rev-vdW-DF2//r2SCAN+rVV10 predicts that the reaction O-H* + SiH3Cl → O-SiH3* + HCl on amorphous SiO2 with 4.1 OH/nm² (1.45 nm² cell) (remark: r2SCAN+rVV10 missed its lab check on barriers; one patch of a glass that a learned potential made; the reference surface relaxed to a lower form; the slab has a lower form) has a TS energy relative to separated reactants of 0.49 eV.